Formula; Symmetry; Theory; Theoretical direct gap Eg^dir [eV]; Theoretical band-gap energy (incl. SOC) [eV]; Theoretical direct band gap with SOC [eV]
CuRaSF; P4/nmm, no. 129; HSE; 2.65; 2.63; 2.63